First-principles data

Si dangling bond (backed by three N) near the interface of SiO2 on Si3N4, 2.0 Å into the a-Si3N4 from interface 1 by TASK (remark: one site in one model; the glass itself may hold the carrier; the same calculation in HSE06 missed its lab check) → trap energy E_T − E_V for the +1/0 transition, with respect to the a-Si3N4 valence band 0.49 eV